First-principles data

ωB97M-V//ωB97X-D3(BJ) gives dissociative electron attachment to gas-phase SnF₃Cl yielding SnF₃⁻ + Cl (remark: not checked against measurements) a thermochemical threshold at 0 K of -0.59 eV. CCSD(T)//ωB97X-D3(BJ) gives the gas-phase dissociative ionization e⁻ + CoFCl2 → CoFCl + Cl⁺ + 2 e⁻ (remark: not checked against measurements) a thermochemical threshold at 0 K of 14.90 eV. ωB97M-V//ωB97X-D3(BJ) predicts that the gas-phase dissociative ionization e⁻ + cyclohexene → C6H9⁺ (SMILES [CH]1C=CCCC1) + H + 2 e⁻ has a thermochemical threshold at 0 K of 10.42 eV. r2SCAN-D4//ωB97X-D3(BJ) gives the gas-phase dissociative ionization e⁻ + Zn(tBu)2 → Zn(tBu) + tBu⁺ + 2 e⁻ (remark: not checked against measurements) a thermochemical threshold at 0 K of 8.86 eV. r2SCAN-D4//ωB97X-D3(BJ) gives dissociative electron attachment to gas-phase TaCl₃(OH) yielding TaCl₂(OH)⁻ + Cl (remark: not checked against measurements) a thermochemical threshold at 0 K of 3.54 eV. r2SCAN-D4//ωB97X-D3(BJ) gives the gas-phase ion-pair formation e⁻ + TiCl2(NMe2)2 → TiCl(NMe2)2⁺ + Cl⁻ + e⁻ (remark: not checked against measurements) a thermochemical threshold at 0 K of 7.46 eV. PBE0-D3(BJ)//ωB97X-D3(BJ) gives the gas-phase ion-pair formation e⁻ + SnMe2(NH2) → SnMe2⁺ + NH2⁻ + e⁻ (remark: not checked against measurements) a thermochemical threshold at 0 K of 9.14 eV. PBE0-D3(BJ)//ωB97X-D3(BJ) gives F⁺ fragment ion production via e⁻ + GaH₂F → GaH₂ + F⁺ + 2e⁻ in the gas phase (remark: not checked against measurements) a thermochemical threshold at 0 K of 22.94 eV. CCSD(T)//ωB97X-D3(BJ) gives the gas-phase dissociative electron attachment e⁻ + BMeI2 → BI2 + CH3⁻ (remark: not checked against measurements) a thermochemical threshold at 0 K of 4.25 eV. r2SCAN-D4//ωB97X-D3(BJ) gives the gas-phase dissociative ionization e⁻ + GeCl3(OEt) → GeCl3 + OEt⁺ (rearranged) + 2 e⁻ (remark: not checked against measurements) a thermochemical threshold at 0 K of 9.79 eV. r2SCAN-D4//ωB97X-D3(BJ) gives the gas-phase dissociative ionization e⁻ + SiEtF2 → SiEtF + F⁺ + 2 e⁻ (remark: not checked against measurements) a thermochemical threshold at 0 K of 23.01 eV. ωB97M-V//ωB97X-D3(BJ) predicts that the gas-phase DEA channel Rh(PF₃) + e⁻ → Rh⁻ + PF₃ (remark: not checked against measurements; an atom's spin-orbit lowering may be too small) has a thermochemical threshold at 0 K of 1.26 eV. r2SCAN-D4//ωB97X-D3(BJ) gives the gas-phase dissociative electron attachment e⁻ + phenol → Ph + OH⁻ (remark: not checked against measurements) a thermochemical threshold at 0 K of 2.92 eV. ωB97M-V//ωB97X-D3(BJ) gives the gas-phase dissociative electron attachment e⁻ + C3H8 → iPr + H⁻ (parent molecule: propane) (remark: not checked against measurements) a thermochemical threshold at 0 K of 3.37 eV. r2SCAN-D4//ωB97X-D3(BJ) gives the gas-phase dissociative ionization e⁻ + Ir(hfac)(CO)2 → Ir(hfac)(CO) + CO⁺ + 2 e⁻ (hfac: hexafluoroacetylacetonato) (remark: not checked against measurements) a thermochemical threshold at 0 K of 17.06 eV. r2SCAN-D4//ωB97X-D3(BJ) predicts that the gas-phase ion-pair formation e⁻ + IrCp(NH3) → IrCp⁻ + NH3⁺ + e⁻ (remark: not checked against measurements) has a thermochemical threshold at 0 K of 10.33 eV. ωB97M-V//ωB97X-D3(BJ) gives dissociative electron ionisation of an isolated BH₂(NCO) molecule into BH(NCO)⁺, atomic hydrogen and 2 outgoing electrons (remark: not checked against measurements) a thermochemical threshold at 0 K of 11.23 eV. CCSD(T)//ωB97X-D3(BJ) gives the gas-phase dissociative electron attachment e⁻ + PH2Me → PH2⁻ + CH3 (remark: not checked against measurements) a thermochemical threshold at 0 K of 1.76 eV. r2SCAN-D4//ωB97X-D3(BJ) gives the gas-phase dissociative electron attachment e⁻ + SiEtF2 → SiEtF⁻ + F (remark: not checked against measurements) a thermochemical threshold at 0 K of 4.82 eV. CCSD(T)//ωB97X-D3(BJ) gives dissociative electron attachment to gas-phase GeH₂F₂ yielding GeH₂F⁻ + F (remark: not checked against measurements) a thermochemical threshold at 0 K of 3.58 eV. ωB97M-V//ωB97X-D3(BJ) gives the gas-phase ion-pair formation e⁻ + SnF(dmamp) → SnF⁻ + dmamp⁺ (rearranged) + e⁻ (dmamp: 1-dimethylamino-2-methyl-2-propoxo) (remark: not checked against measurements) a thermochemical threshold at 0 K of 7.93 eV. r2SCAN-D4//ωB97X-D3(BJ) gives the gas-phase DEA channel Se(CF₃) + e⁻ → Se⁻ + CF₃ (remark: not checked against measurements) a thermochemical threshold at 0 K of 0.53 eV. B2GP-PLYP-D3(BJ)//ωB97X-D3(BJ) gives the gas-phase dissociative electron attachment e⁻ + ZnEtI → ZnI + C2H5⁻ (remark: not checked against measurements) a thermochemical threshold at 0 K of 3.09 eV. B2GP-PLYP-D3(BJ)//ωB97X-D3(BJ) gives the gas-phase dissociative ionization e⁻ + Ti(MeCp)Cl3 → TiCl3⁺ + MeCp + 2 e⁻ (remark: not checked against measurements) a thermochemical threshold at 0 K of 12.33 eV. CCSD(T)//ωB97X-D3(BJ) predicts that the reaction ZrF₃(OH)(g) + e⁻ → ZrF₃⁻(g) + OH(g) (remark: not checked against measurements) has a thermochemical threshold at 0 K of 4.47 eV. PBE0-D3(BJ)//ωB97X-D3(BJ) predicts that the gas-phase dissociative ionization e⁻ + MeCH=NH → CH3CHN + H⁺ + 2 e⁻ (parent molecule: ethanimine) has a thermochemical threshold at 0 K of 17.30 eV. ωB97M-V//ωB97X-D3(BJ) gives dissociative electron ionisation of an isolated C₂H₅I molecule into C₂H₅⁺, atomic iodine and 2 outgoing electrons (parent molecule: iodoethane) a thermochemical threshold at 0 K of 10.28 eV. CCSD(T)//ωB97X-D3(BJ) predicts that the gas-phase dissociative electron attachment e⁻ + PH2(NMe2) → PH(NMe2)⁻ + H (remark: not checked against measurements) has a thermochemical threshold at 0 K of 2.37 eV. ωB97M-V//ωB97X-D3(BJ) gives the gas-phase dissociative electron attachment e⁻ + Pt(MeCp) → Pt + MeCp⁻ (remark: not checked against measurements; far from the other functionals; a ground state's spin is unsure) a thermochemical threshold at 0 K of 0.73 eV. r2SCAN-D4//ωB97X-D3(BJ) gives the gas-phase dissociative electron attachment e⁻ + SnMe3(OCH2CF3) → SnMe3⁻ + OCH2CF3 (remark: not checked against measurements) a thermochemical threshold at 0 K of 2.01 eV. PBE0-D3(BJ)//ωB97X-D3(BJ) predicts that electron-impact ion-pair formation from gas-phase NiHBr giving NiH⁺ and Br⁻ (remark: not checked against measurements) has a thermochemical threshold at 0 K of 8.18 eV. B2GP-PLYP-D3(BJ)//ωB97X-D3(BJ) predicts that the gas-phase dissociative electron attachment e⁻ + Rh(allyl)(CO)3 → Rh(CO)3 + allyl⁻ (remark: not checked against measurements) has a thermochemical threshold at 0 K of 2.18 eV.